{"compound": "β-HfMo2O8", "space_group": "C2/c", "system": "+2% biaxial strain in the (001) plane", "method": "GGA-PBEsol", "cell volume per atom [A^3/atom]": 13.1}